Relaxed structures from a DFT study of W on B's site in Al7BN8 (Cm)

They can include metastable forms and reference structures, such as a clean host or a free molecule. Learned potentials proposed many of the starting structures, and made any amorphous part.

A periodic cell (Al42B5N48W, charge -1, net moment 2 μB), relaxed in DD-RSH-CAM:
96
Lattice="9.7657 0 0.0055 4.8829 -9.1373 0.0027 -0.0177 0 -10.5579" pbc="T T T"
Al 4.998 -6.09 -10.529
N 12.89 -6.093 -10.531
N 8.003 -3.064 -10.535
Al 9.872 -3.073 -10.535
Al -0.004 -0.006 -10.55
N 3.124 -0.005 -10.54
Al 5.002 -0.008 -10.537
Al 7.354 -7.622 -9.65
N 10.411 -7.599 -9.678
Al 12.268 -7.592 -9.657
N 5.536 -1.56 -9.694
Al 7.389 -1.558 -9.674
Al 2.456 -1.548 -9.728
N 5.465 -7.636 -9.629
Al 2.472 -4.618 -9.639
N 10.353 -4.612 -9.619
N 5.468 -4.542 -9.62
Al 7.354 -4.538 -9.628
N 10.339 -1.526 -9.639
N 3.2 -1.885 -8.064
N 8.069 -7.294 -7.99
Al 9.887 -7.543 -7.908
Al 5.053 -1.63 -7.921
Al 9.773 -1.543 -7.85
Al 4.912 -7.63 -7.843
N 12.741 -7.505 -7.792
N 3.02 -4.798 -7.785
Al 4.93 -4.607 -7.845
Al 9.804 -4.569 -7.843
N 7.897 -4.358 -7.774
N 7.843 -1.645 -7.803
W 2.855 -0.139 -7.115
N 5.526 -6.108 -6.986
N 10.61 -6.075 -6.987
B 12.213 -6.104 -6.997
Al 7.364 -5.987 -6.966
Al 2.474 -3.19 -6.986
N 5.725 -3.092 -6.99
B 7.329 -3.057 -6.997
N 10.406 -3.058 -6.996
N 0.597 -0.028 -7.005
N 5.389 -0.013 -7
Al 7.324 -0.005 -6.966
N 12.751 -6.096 -5.386
N 7.87 -3.038 -5.391
Al 4.872 -6.097 -5.271
N 3.108 -3.042 -5.252
Al 4.993 -3.041 -5.254
Al 9.76 -3.042 -5.272
N 7.999 -6.076 -5.231
Al 9.882 -6.095 -5.247
Al 0.084 -0.004 -5.247
Al 4.879 -0.005 -5.172
N 7.951 0 -5.23
N 7.935 -9.097 -4.932
Al 2.487 -4.55 -4.364
N 5.488 -4.59 -4.357
Al 7.371 -4.578 -4.356
N 10.375 -4.544 -4.354
N 5.457 -7.585 -4.332
N 10.401 -7.61 -4.329
Al 12.261 -7.635 -4.342
Al 7.343 -7.525 -4.259
Al 2.466 -1.572 -4.278
N 10.349 -1.552 -4.331
N 5.513 -1.53 -4.331
Al 7.377 -1.502 -4.346
Al 4.944 -7.628 -2.556
Al 9.833 -7.59 -2.564
Al 4.954 -4.567 -2.58
Al 9.834 -4.579 -2.578
Al 4.95 -1.551 -2.565
Al 9.831 -1.516 -2.555
N 12.798 -7.751 -2.494
N 7.921 -4.672 -2.525
N 3.038 -4.466 -2.535
N 3.03 -1.701 -2.467
N 7.918 -1.392 -2.498
N 7.912 -7.423 -2.448
Al 7.393 -9.13 -1.707
N 5.698 -6.088 -1.724
B 7.348 -6.087 -1.685
N 10.427 -6.081 -1.705
Al 12.263 -6.095 -1.691
B 2.465 -3.066 -1.709
N 5.543 -3.062 -1.713
N 10.582 -3.057 -1.729
Al 7.38 -3.049 -1.696
N 0.671 -0.003 -1.711
N 5.702 -0.002 -1.741
B 7.34 -0.002 -1.716
N 2.969 -3.096 -0.178
N 7.85 -6.064 -0.147
N 7.888 -0.004 -0.131
Al 9.748 -6.103 0.004
Al 4.87 -3.057 -0.005

A periodic cell (Al42B5N48W, charge -1, net moment 4 μB), relaxed in DD-RSH-CAM with forces of up to 0.10 eV/Å left:
96
Lattice="9.7657 0 0.0055 4.8829 -9.1373 0.0027 -0.0177 0 -10.5579" pbc="T T T"
Al 0.001 -0.007 -10.551
Al 4.996 -6.083 -10.533
N 12.89 -6.088 -10.526
N 8.007 -3.062 -10.53
Al 9.879 -3.068 -10.531
Al 5.006 -0.006 -10.547
Al 7.359 -7.62 -9.685
N 10.414 -7.598 -9.683
Al 12.266 -7.593 -9.669
N 5.533 -1.553 -9.69
Al 7.385 -1.557 -9.673
Al 2.476 -1.534 -9.693
N 5.464 -7.629 -9.633
Al 2.473 -4.611 -9.629
N 10.351 -4.612 -9.615
N 5.468 -4.539 -9.618
Al 7.355 -4.538 -9.628
N 10.348 -1.521 -9.632
N 8.078 -7.256 -8.033
N 3.201 -1.903 -8.043
Al 4.88 -7.601 -7.855
Al 9.899 -7.524 -7.914
Al 5.023 -1.632 -7.921
Al 9.765 -1.552 -7.854
N 12.719 -7.507 -7.795
N 3.014 -4.804 -7.775
Al 4.922 -4.594 -7.841
Al 9.805 -4.56 -7.84
N 7.896 -4.347 -7.773
N 7.84 -1.642 -7.801
W 2.691 -0.023 -7.125
N 5.523 -6.101 -6.989
N 10.607 -6.069 -6.982
B 12.21 -6.099 -6.999
Al 7.363 -5.981 -6.971
Al 2.479 -3.17 -6.973
N 5.726 -3.084 -6.984
B 7.327 -3.054 -6.999
N 10.405 -3.052 -6.989
N 0.551 -0.006 -7.014
N 5.343 -0.01 -6.999
Al 7.307 -0.009 -6.97
N 12.754 -6.108 -5.382
N 7.872 -3.043 -5.386
Al 4.877 -6.104 -5.269
Al 9.762 -3.047 -5.268
N 8.005 -6.083 -5.239
Al 9.885 -6.094 -5.244
N 3.124 -3.067 -5.242
Al 5.004 -3.058 -5.246
Al 0.064 -0.007 -5.24
Al 4.903 -0.006 -5.152
N 7.936 -0.007 -5.235
N 3.088 -0.003 -4.915
Al 2.497 -4.562 -4.356
N 5.5 -4.605 -4.353
Al 7.38 -4.588 -4.354
N 10.383 -4.547 -4.351
N 5.47 -7.598 -4.339
N 10.409 -7.607 -4.326
Al 12.266 -7.637 -4.337
Al 7.361 -7.55 -4.28
Al 2.478 -1.597 -4.288
N 10.352 -1.552 -4.335
N 5.527 -1.543 -4.33
Al 7.384 -1.514 -4.339
Al 4.956 -7.63 -2.558
Al 9.833 -7.591 -2.562
Al 4.958 -4.57 -2.577
Al 9.839 -4.579 -2.575
Al 4.95 -1.558 -2.567
Al 9.84 -1.521 -2.555
N 12.807 -7.754 -2.494
N 7.913 -7.429 -2.458
N 7.926 -4.674 -2.526
N 3.044 -4.474 -2.526
N 3.031 -1.718 -2.467
N 7.926 -1.396 -2.496
N 5.702 -6.09 -1.727
B 7.353 -6.092 -1.695
N 10.431 -6.084 -1.705
Al 12.268 -6.097 -1.689
B 2.472 -3.065 -1.7
N 5.549 -3.065 -1.709
Al 7.386 -3.052 -1.693
N 10.586 -3.06 -1.725
N 0.675 -0.006 -1.712
Al 2.514 -0.007 -1.721
N 5.707 -0.005 -1.747
B 7.348 -0.005 -1.72
N 7.849 -6.064 -0.163
N 2.967 -3.09 -0.17
N 7.891 -0.006 -0.133
Al 9.75 -6.099 0.002
Al 4.867 -3.052 -0.003
N 3.15 -0.007 0.001

A periodic cell (Al42B5N48W, charge -3), relaxed in DD-RSH-CAM with forces of up to 0.19 eV/Å left:
96
Lattice="9.7657 0 0.0055 4.8829 -9.1373 0.0027 -0.0177 0 -10.5579" pbc="T T T"
Al 9.87 -9.122 -10.521
Al 4.976 -6.093 -10.536
N 12.874 -6.076 -10.522
N 3.096 -0.011 -10.492
Al 7.338 -7.589 -9.682
N 10.404 -7.578 -9.66
Al 7.368 -4.523 -9.707
Al 2.464 -1.581 -9.719
N 5.533 -1.54 -9.7
Al 7.394 -1.547 -9.727
N 5.462 -7.633 -9.626
Al 12.262 -7.57 -9.628
Al 2.483 -4.598 -9.634
N 10.368 -4.59 -9.625
N 5.48 -4.545 -9.648
N 10.358 -1.52 -9.641
N 8.043 -7.338 -7.994
N 3.167 -1.829 -8.042
Al 9.885 -7.552 -7.882
Al 4.941 -4.581 -7.867
N 7.908 -4.379 -7.871
Al 5.004 -1.585 -7.92
N 7.88 -1.628 -7.878
Al 4.922 -7.615 -7.832
N 12.761 -7.487 -7.774
N 3.03 -4.777 -7.787
Al 9.815 -4.547 -7.85
Al 9.801 -1.534 -7.846
B 7.349 -3.04 -7.079
N 5.537 -6.083 -6.996
N 10.612 -6.068 -6.99
B 12.229 -6.104 -6.989
Al 7.373 -5.953 -6.979
Al 2.474 -3.159 -6.984
N 5.713 -3.069 -7.045
N 10.409 -3.05 -6.974
N 0.633 -0.005 -7.006
W 2.969 -0.018 -7.002
N 5.472 -0.003 -7.001
Al 7.361 -0.03 -6.956
N 7.848 -3.038 -5.616
N 12.773 -6.1 -5.389
Al 4.903 -6.081 -5.267
N 3.133 -3.034 -5.256
Al 5.039 -3.03 -5.272
Al 0.096 -0.004 -5.251
N 8 -6.051 -5.231
Al 9.885 -6.097 -5.247
Al 9.706 -3.043 -5.228
Al 4.925 -0.011 -5.177
N 7.972 -0.044 -5.206
N 7.967 -9.124 -4.914
N 5.517 -4.58 -4.368
N 10.404 -4.562 -4.366
Al 2.507 -4.548 -4.364
Al 12.278 -7.657 -4.337
N 5.475 -7.582 -4.333
N 10.415 -7.608 -4.327
Al 7.443 -4.446 -4.288
Al 7.455 -1.636 -4.271
N 5.555 -1.533 -4.334
N 10.382 -1.535 -4.345
Al 7.359 -7.515 -4.241
Al 2.48 -1.589 -4.247
Al 4.936 -7.646 -2.554
Al 9.832 -7.569 -2.558
Al 5.006 -4.569 -2.586
Al 9.748 -4.517 -2.609
Al 9.741 -1.573 -2.587
Al 5.01 -1.535 -2.567
N 12.798 -7.669 -2.491
N 3.074 -4.442 -2.532
N 7.917 -7.512 -2.434
N 7.862 -4.909 -2.43
N 3.071 -1.704 -2.448
N 7.868 -1.167 -2.398
Al 7.471 -3.045 -1.911
N 10.558 -9.089 -1.711
B 12.225 -9.061 -1.684
N 5.676 -6.129 -1.711
B 7.356 -6.144 -1.68
N 10.418 -6.04 -1.718
Al 12.254 -6.044 -1.699
B 2.494 -3.066 -1.71
N 5.594 -3.058 -1.732
N 10.637 -3.055 -1.719
N 0.659 -0.036 -1.721
Al 2.498 -0.039 -1.693
N 3.014 -3.095 -0.166
N 12.77 -9.082 -0.087
N 7.863 -6.097 -0.126
N 8.029 -3.049 -0.07
Al 9.763 -6.083 -0.004
Al 9.89 -3.058 -0.001
Al 4.919 -3.046 -0.032
Al 0.009 -0.005 -0.001

A periodic cell (Al42B5N48W, charge -3, net moment 2 μB), relaxed in DD-RSH-CAM with forces of up to 0.19 eV/Å left:
96
Lattice="9.7657 0 0.0055 4.8829 -9.1373 0.0027 -0.0177 0 -10.5579" pbc="T T T"
Al -0.004 -0.002 -10.556
Al 9.874 -9.123 -10.534
Al 4.991 -6.1 -10.531
N 12.882 -6.076 -10.517
N 3.114 -0.009 -10.518
N 10.404 -7.582 -9.66
Al 7.369 -4.53 -9.7
Al 2.465 -1.56 -9.731
N 5.542 -1.548 -9.721
Al 7.401 -1.548 -9.745
N 5.467 -7.637 -9.614
Al 7.358 -7.627 -9.611
Al 12.263 -7.569 -9.629
Al 2.485 -4.595 -9.636
N 10.37 -4.595 -9.624
N 5.478 -4.544 -9.645
N 10.351 -1.527 -9.644
N 3.205 -1.887 -8.067
Al 9.887 -7.539 -7.889
N 8.068 -7.302 -7.938
Al 4.942 -4.6 -7.866
N 7.905 -4.367 -7.862
Al 5.062 -1.625 -7.948
N 7.85 -1.621 -7.884
Al 9.772 -1.546 -7.856
Al 4.915 -7.623 -7.832
N 12.746 -7.495 -7.767
N 3.031 -4.791 -7.782
Al 9.809 -4.553 -7.85
B 7.349 -3.049 -7.077
W 2.861 -0.152 -7.108
N 5.54 -6.096 -6.99
N 10.617 -6.067 -6.984
B 12.227 -6.104 -6.984
Al 7.383 -5.946 -6.951
Al 2.476 -3.185 -6.974
N 5.717 -3.089 -7.04
N 10.411 -3.053 -6.983
N 0.594 -0.026 -7.008
N 5.399 -0.017 -6.999
Al 7.343 -0.03 -6.954
N 7.852 -3.023 -5.619
N 12.774 -6.095 -5.385
Al 4.905 -6.078 -5.262
N 3.138 -3.032 -5.254
Al 5.04 -3.034 -5.267
Al 9.888 -6.078 -5.238
N 8.008 -6.014 -5.207
Al 9.711 -3.034 -5.229
Al 0.086 -0.001 -5.245
Al 4.918 -0.004 -5.159
N 7.957 -0.038 -5.209
N 7.968 -9.069 -4.942
N 5.521 -4.577 -4.364
Al 2.513 -4.541 -4.354
N 10.413 -4.548 -4.36
N 5.475 -7.579 -4.334
N 10.417 -7.597 -4.328
Al 12.279 -7.649 -4.333
Al 7.451 -4.427 -4.271
Al 2.493 -1.552 -4.28
Al 7.453 -1.634 -4.268
N 5.547 -1.528 -4.335
N 10.388 -1.526 -4.347
Al 7.367 -7.493 -4.249
Al 4.941 -7.641 -2.553
Al 9.829 -7.562 -2.557
Al 5.009 -4.569 -2.583
Al 9.752 -4.518 -2.603
Al 9.752 -1.562 -2.586
Al 5.003 -1.534 -2.567
N 12.802 -7.667 -2.491
N 3.077 -4.441 -2.53
N 3.068 -1.694 -2.468
N 7.917 -7.495 -2.435
N 7.868 -4.9 -2.41
N 7.875 -1.166 -2.401
Al 7.471 -3.045 -1.908
N 10.566 -9.087 -1.719
B 12.23 -9.057 -1.692
N 5.678 -6.127 -1.708
B 7.361 -6.145 -1.666
N 10.423 -6.039 -1.712
Al 12.26 -6.043 -1.693
B 2.493 -3.059 -1.719
N 5.593 -3.054 -1.736
N 10.635 -3.05 -1.725
N 0.664 -0.03 -1.718
Al 2.504 -0.024 -1.704
N 3.007 -3.09 -0.178
N 12.774 -9.078 -0.09
N 7.856 -6.113 -0.104
N 8.031 -3.054 -0.07
Al 9.752 -6.088 -0.003
Al 4.911 -3.053 -0.041
Al 9.893 -3.065 -0.005

A periodic cell (Al42B5N48W, charge -3, net moment 4 μB), relaxed in DD-RSH-CAM with forces of up to 0.12 eV/Å left:
96
Lattice="9.7657 0 0.0055 4.8829 -9.1373 0.0027 -0.0177 0 -10.5579" pbc="T T T"
Al 9.881 -9.122 -10.545
Al 4.99 -6.092 -10.535
N 12.883 -6.072 -10.514
N 3.126 -0.009 -10.539
N 10.408 -7.582 -9.664
Al 7.368 -4.529 -9.701
Al 2.485 -1.541 -9.699
N 5.54 -1.54 -9.716
Al 7.398 -1.546 -9.745
N 5.467 -7.63 -9.618
Al 7.365 -7.631 -9.639
Al 12.263 -7.569 -9.641
Al 2.487 -4.589 -9.628
N 10.369 -4.594 -9.62
N 5.476 -4.539 -9.643
N 10.36 -1.521 -9.637
N 3.207 -1.903 -8.051
N 8.075 -7.274 -7.972
Al 9.899 -7.522 -7.893
Al 4.934 -4.588 -7.862
N 7.905 -4.357 -7.863
Al 5.035 -1.629 -7.946
N 7.847 -1.617 -7.885
Al 9.764 -1.555 -7.86
Al 4.885 -7.593 -7.845
N 12.726 -7.497 -7.771
N 3.025 -4.794 -7.773
Al 9.811 -4.545 -7.847
B 7.349 -3.05 -7.074
W 2.683 -0.058 -7.107
N 5.538 -6.089 -6.993
N 10.616 -6.061 -6.98
B 12.226 -6.097 -6.986
Al 7.383 -5.939 -6.956
Al 2.485 -3.158 -6.959
N 5.718 -3.083 -7.034
N 10.411 -3.047 -6.976
N 0.547 -0.004 -7.015
N 5.36 -0.016 -7.003
Al 7.328 -0.034 -6.959
N 7.855 -3.028 -5.619
N 12.78 -6.106 -5.382
Al 4.912 -6.085 -5.261
Al 5.051 -3.05 -5.259
Al 9.889 -6.078 -5.237
N 8.013 -6.024 -5.214
N 3.156 -3.058 -5.241
Al 9.713 -3.038 -5.226
Al 0.063 -0.003 -5.235
N 7.941 -0.044 -5.213
Al 4.942 -0.008 -5.145
N 8.002 -9.108 -4.92
N 5.534 -4.59 -4.357
N 10.417 -4.551 -4.358
N 10.389 -1.525 -4.351
N 5.486 -7.592 -4.339
N 10.423 -7.596 -4.326
Al 12.282 -7.649 -4.33
Al 7.383 -7.515 -4.265
Al 2.52 -4.553 -4.349
Al 7.459 -4.435 -4.269
Al 7.459 -1.65 -4.261
Al 2.503 -1.575 -4.293
N 5.559 -1.541 -4.334
Al 4.952 -7.642 -2.554
Al 9.83 -7.564 -2.557
Al 5.01 -4.572 -2.579
Al 9.76 -4.52 -2.6
Al 9.76 -1.564 -2.586
Al 4.999 -1.54 -2.57
N 12.809 -7.67 -2.492
N 3.08 -4.449 -2.523
N 3.066 -1.71 -2.469
N 7.919 -7.498 -2.442
N 7.876 -4.902 -2.412
N 7.885 -1.169 -2.4
Al 7.475 -3.047 -1.904
N 10.571 -9.09 -1.729
B 12.24 -9.063 -1.698
N 5.68 -6.126 -1.71
B 7.372 -6.145 -1.673
N 10.426 -6.042 -1.712
Al 12.264 -6.046 -1.69
B 2.498 -3.059 -1.711
N 5.597 -3.056 -1.733
N 10.634 -3.052 -1.721
N 0.669 -0.032 -1.72
Al 2.51 -0.036 -1.716
N 3.004 -3.082 -0.172
N 12.779 -9.08 -0.09
N 7.857 -6.113 -0.114
N 8.036 -3.053 -0.065
Al 9.754 -6.085 -0.003
Al 9.9 -3.059 0
Al 4.908 -3.047 -0.039
Al 0.021 -0.003 0.001

A periodic cell (Al42B5N48W, charge -2, net moment 1 μB), relaxed in DD-RSH-CAM with forces of up to 0.14 eV/Å left:
96
Lattice="9.7657 0 0.0055 4.8829 -9.1373 0.0027 -0.0177 0 -10.5579" pbc="T T T"
Al -0.002 -0.002 -10.555
Al 9.881 -9.129 -10.525
Al 4.987 -6.085 -10.537
N 12.884 -6.08 -10.529
Al 9.876 -3.059 -10.545
N 3.108 -0.005 -10.505
Al 7.345 -7.582 -9.701
N 10.413 -7.582 -9.671
Al 7.367 -4.523 -9.671
Al 2.468 -1.571 -9.721
N 5.537 -1.544 -9.693
Al 7.396 -1.548 -9.694
N 5.469 -7.628 -9.633
Al 12.27 -7.578 -9.644
Al 2.483 -4.605 -9.636
N 10.367 -4.594 -9.624
N 5.481 -4.54 -9.638
N 10.359 -1.516 -9.64
N 8.052 -7.329 -8.017
N 3.175 -1.827 -8.043
Al 9.892 -7.547 -7.894
Al 4.941 -4.582 -7.859
Al 5.012 -1.591 -7.915
Al 4.923 -7.614 -7.839
N 12.762 -7.488 -7.787
N 3.03 -4.777 -7.789
Al 9.818 -4.55 -7.849
N 7.91 -4.371 -7.83
N 7.88 -1.635 -7.84
Al 9.805 -1.529 -7.845
N 5.535 -6.087 -6.996
N 10.613 -6.068 -6.993
B 12.227 -6.1 -6.996
Al 7.37 -5.969 -6.988
Al 2.48 -3.157 -6.991
N 5.722 -3.071 -7.02
B 7.346 -3.041 -7.038
N 10.413 -3.049 -6.982
N 0.634 -0.003 -7.005
W 2.955 -0.011 -7.011
N 5.462 -0.001 -7.007
Al 7.352 -0.013 -6.966
N 7.861 -3.041 -5.52
N 12.766 -6.096 -5.391
Al 4.892 -6.087 -5.273
Al 9.885 -6.102 -5.254
N 3.123 -3.038 -5.255
Al 5.02 -3.032 -5.266
Al 9.737 -3.043 -5.252
Al 0.097 0.001 -5.253
N 7.998 -6.075 -5.243
Al 4.907 -0.006 -5.184
N 7.971 -0.021 -5.221
N 7.951 -9.131 -4.911
Al 2.498 -4.55 -4.369
N 5.508 -4.584 -4.366
N 10.388 -4.558 -4.364
N 5.472 -7.581 -4.333
N 10.412 -7.609 -4.33
Al 12.274 -7.645 -4.343
Al 7.409 -4.524 -4.335
Al 2.471 -1.595 -4.252
Al 7.423 -1.562 -4.314
N 5.544 -1.53 -4.335
N 10.364 -1.543 -4.339
Al 7.353 -7.528 -4.247
Al 4.944 -7.634 -2.556
Al 9.84 -7.581 -2.562
Al 4.983 -4.564 -2.586
Al 9.797 -4.549 -2.595
Al 4.986 -1.54 -2.57
Al 9.79 -1.541 -2.571
N 12.803 -7.705 -2.495
N 7.891 -4.815 -2.474
N 3.059 -4.449 -2.535
N 3.056 -1.703 -2.452
N 7.922 -7.475 -2.443
N 7.894 -1.256 -2.439
Al 7.433 -3.044 -1.805
N 10.573 -9.113 -1.723
B 12.229 -9.1 -1.699
N 5.69 -6.105 -1.72
B 7.359 -6.103 -1.694
N 10.428 -6.058 -1.715
Al 12.264 -6.067 -1.698
B 2.487 -3.067 -1.708
N 5.577 -3.057 -1.725
N 10.615 -3.055 -1.721
N 0.669 -0.018 -1.718
Al 2.508 -0.018 -1.698
N 3.001 -3.094 -0.169
N 12.775 -9.107 -0.105
N 7.865 -6.07 -0.145
Al 9.766 -6.087 -0.002
Al 4.905 -3.045 -0.018
N 8.028 -3.049 -0.029

A periodic cell (Al42B5N48W, charge -2, net moment 5 μB), relaxed in DD-RSH-CAM with forces of up to 0.15 eV/Å left:
96
Lattice="9.7657 0 0.0055 4.8829 -9.1373 0.0027 -0.0177 0 -10.5579" pbc="T T T"
Al 0.007 0.001 -10.556
Al 9.891 -9.13 -10.545
Al 5 -6.084 -10.536
N 12.892 -6.077 -10.521
Al 9.887 -3.06 -10.547
N 3.135 -0.005 -10.547
Al 7.369 -7.619 -9.664
N 10.412 -7.585 -9.674
Al 12.267 -7.576 -9.654
Al 7.368 -4.528 -9.665
Al 2.487 -1.537 -9.698
N 5.544 -1.544 -9.705
Al 7.398 -1.548 -9.711
N 5.471 -7.626 -9.627
Al 2.487 -4.595 -9.63
N 10.367 -4.597 -9.62
N 5.478 -4.535 -9.632
N 10.358 -1.518 -9.637
N 3.219 -1.904 -8.054
N 8.08 -7.273 -7.997
Al 4.884 -7.59 -7.854
Al 9.904 -7.522 -7.902
Al 4.931 -4.587 -7.853
Al 5.044 -1.628 -7.934
Al 9.765 -1.55 -7.86
N 12.728 -7.497 -7.785
N 3.024 -4.796 -7.774
Al 9.815 -4.548 -7.846
N 7.907 -4.352 -7.821
N 7.845 -1.627 -7.845
W 2.686 -0.044 -7.113
N 5.537 -6.091 -6.995
N 10.614 -6.061 -6.982
B 12.222 -6.095 -6.992
Al 7.381 -5.959 -6.969
Al 2.491 -3.158 -6.971
N 5.728 -3.083 -7.011
B 7.343 -3.05 -7.036
N 10.415 -3.044 -6.984
N 0.541 0 -7.017
N 5.369 -0.011 -7.001
Al 7.328 -0.015 -6.965
N 7.868 -3.032 -5.521
N 12.772 -6.103 -5.384
Al 4.9 -6.09 -5.268
Al 5.03 -3.05 -5.255
Al 9.745 -3.038 -5.25
Al 4.947 -9.135 -5.235
Al 9.891 -6.083 -5.243
N 8.011 -6.049 -5.228
N 3.144 -3.059 -5.243
Al 4.93 -0.003 -5.152
N 7.941 -0.022 -5.221
N 7.994 -9.118 -4.923
Al 2.512 -4.553 -4.355
N 5.522 -4.593 -4.358
N 10.401 -4.546 -4.356
N 5.483 -7.59 -4.339
N 10.419 -7.597 -4.326
Al 12.277 -7.637 -4.334
Al 7.378 -7.529 -4.273
Al 7.423 -4.513 -4.318
Al 2.497 -1.58 -4.294
Al 7.425 -1.574 -4.303
N 5.547 -1.538 -4.332
N 10.375 -1.532 -4.347
Al 4.959 -7.631 -2.556
Al 9.837 -7.576 -2.559
Al 4.988 -4.567 -2.581
Al 9.807 -4.55 -2.588
Al 4.979 -1.545 -2.568
Al 9.809 -1.536 -2.571
N 12.814 -7.705 -2.494
N 7.922 -7.462 -2.453
N 7.903 -4.808 -2.462
N 3.066 -4.457 -2.529
N 3.054 -1.71 -2.47
N 7.91 -1.259 -2.44
Al 7.437 -3.045 -1.8
N 10.587 -9.113 -1.736
B 12.241 -9.099 -1.707
N 5.697 -6.104 -1.721
B 7.367 -6.107 -1.689
N 10.435 -6.06 -1.71
Al 12.273 -6.067 -1.691
B 2.49 -3.06 -1.709
N 5.58 -3.057 -1.724
N 10.615 -3.054 -1.726
N 0.68 -0.015 -1.717
Al 2.52 -0.016 -1.718
N 2.993 -3.084 -0.174
N 12.781 -9.105 -0.109
N 7.86 -6.081 -0.138
Al 9.757 -6.086 -0.002
N 8.035 -3.053 -0.026
Al 4.894 -3.046 -0.022

A periodic cell (Al42B5N48W, net moment 1 μB), relaxed in DD-RSH-CAM with forces of up to 0.13 eV/Å left:
96
Lattice="9.7657 0 0.0055 4.8829 -9.1373 0.0027 -0.0177 0 -10.5579" pbc="T T T"
Al 0 -0.001 -10.556
Al 4.997 -6.079 -10.541
N 12.896 -6.089 -10.541
Al 9.88 -3.06 -10.539
N 8.013 -3.049 -10.544
N 3.117 -0.001 -10.505
Al 5.007 -0.001 -10.538
Al 7.347 -7.576 -9.721
N 10.413 -7.586 -9.686
Al 12.274 -7.588 -9.673
Al 2.465 -1.564 -9.723
N 5.53 -1.553 -9.689
Al 7.391 -1.55 -9.676
N 5.474 -7.625 -9.637
Al 2.481 -4.62 -9.646
N 10.365 -4.6 -9.625
N 5.482 -4.539 -9.628
Al 7.364 -4.518 -9.643
N 10.358 -1.514 -9.635
N 8.058 -7.364 -7.993
N 3.176 -1.774 -7.996
Al 4.901 -7.612 -7.857
Al 9.935 -7.527 -7.917
Al 4.94 -4.597 -7.855
Al 9.823 -4.543 -7.852
Al 5.051 -1.612 -7.92
Al 9.784 -1.528 -7.855
N 12.739 -7.499 -7.8
N 3.03 -4.774 -7.795
N 7.913 -4.365 -7.791
N 7.855 -1.64 -7.803
W 7.746 -9.135 -7.093
N 5.533 -6.103 -6.998
N 10.61 -6.057 -6.994
B 12.218 -6.09 -6.995
Al 7.365 -5.968 -6.982
Al 2.482 -3.17 -6.986
N 5.727 -3.083 -6.998
B 7.336 -3.048 -6.999
N 10.417 -3.036 -6.996
N 0.64 -0.001 -7.01
N 5.385 -0.001 -6.999
Al 7.327 -0.001 -6.971
N 12.754 -6.093 -5.398
N 7.872 -3.045 -5.402
Al 4.879 -6.097 -5.278
N 8 -6.102 -5.253
Al 9.888 -6.092 -5.251
N 3.117 -3.037 -5.256
Al 5.005 -3.048 -5.255
Al 9.762 -3.043 -5.275
Al 0.086 -0.001 -5.248
Al 4.906 -0.001 -5.168
N 7.958 -0.001 -5.241
N 3.051 -0.001 -5.005
N 5.497 -4.596 -4.364
Al 7.378 -4.591 -4.367
Al 2.496 -4.547 -4.369
N 10.38 -4.543 -4.361
Al 7.386 -1.505 -4.351
N 5.471 -7.588 -4.34
N 10.403 -7.608 -4.334
Al 12.268 -7.634 -4.348
Al 7.35 -7.547 -4.26
Al 2.467 -1.592 -4.262
N 10.354 -1.551 -4.338
N 5.521 -1.531 -4.337
Al 4.953 -7.627 -2.562
Al 9.849 -7.59 -2.563
Al 4.964 -4.564 -2.587
Al 9.846 -4.575 -2.584
Al 4.966 -1.549 -2.567
Al 9.836 -1.512 -2.559
N 12.807 -7.748 -2.503
N 7.928 -7.447 -2.457
N 7.928 -4.685 -2.533
N 3.046 -4.453 -2.535
N 3.045 -1.691 -2.46
N 7.925 -1.391 -2.506
N 5.712 -6.086 -1.733
B 7.355 -6.071 -1.707
N 10.439 -6.077 -1.715
Al 12.274 -6.09 -1.703
B 2.472 -3.067 -1.71
N 5.556 -3.061 -1.718
N 10.595 -3.052 -1.73
Al 7.391 -3.048 -1.706
N 0.679 0 -1.713
Al 2.515 -0.001 -1.695
N 5.708 0 -1.74
B 7.348 -0.001 -1.72
N 7.868 -6.047 -0.159
N 2.986 -3.092 -0.162
N 7.892 -0.001 -0.135
Al 9.77 -6.084 -0.009
Al 4.887 -3.055 -0.013
